Simulation summary

cubic indium mononitride (-0.8% biaxial strain in the (001) plane) was studied in mBJ, where its theoretical direct band gap equals 0.597 eV. As measured, unstrained InN (zincblende, F-43m) has a band gap of 0.61 eV (direct).
Within DFT-PBEsol, CdGaAsS (space group R3m, rhombohedral) (-1% biaxial strain in the (0001) plane) is found to have a theoretical direct band gap of 0.528 eV.
Within DD-RSH-CAM, BeHgS2 (space group P-4m2) is found to have a theoretical direct band gap of 2.306 eV.
SrCaAuAs (strontium calcium gold arsenide) (space group F-43m, cubic) was studied in PBE0, where its theoretical direct band gap equals 1.303 eV.
Cs2P2SO5 (space group Imm2) was studied in DFT-HSE06, where its theoretical direct band gap equals 5.573 eV.
Cs3F2Br (space group P-3m1, trigonal) (-3% biaxial strain in the (10-10) plane) was studied in DFT (LDA), where its theoretical direct band gap equals 3.902 eV.
Ba4S3O (space group C2/m) (on the lattice of Ra4S3O) was studied in DFT-HSE06, where its theoretical direct band gap equals 3.227 eV.
IrPTe (space group Pmn21) was studied in DFT-r2SCAN, where its theoretical direct band gap equals 1.420 eV.
Within M06, GaCl2I (space group P-1) (at 2 GPa) is found to have a theoretical direct band gap of 4.889 eV.
rock-salt baria (space group Fm-3m, cubic) was studied in DFT-PBEsol, where its theoretical direct band gap equals 1.839 eV. As measured, it has a smallest direct gap of 3.98 eV (NaCl type, single crystal, 2 K, direct gap at X point).
Within DFT-r2SCAN, rock-salt magnesium selenide is found to have a theoretical direct band gap of 3.445 eV. In the lab, MgSe (zinc blende, F-43m) shows a band gap of 4.05 eV (300 K).
Within DFT-PBEsol, GeSiC2 (space group P-4m2, tetragonal) (at 2 GPa) is found to have a theoretical direct band gap of 1.750 eV.